DFT results

## InAl₃Mn₂ in Fmmm
r2SCAN results
average distance from In to its 10 nearest neighbors: 2.852 Å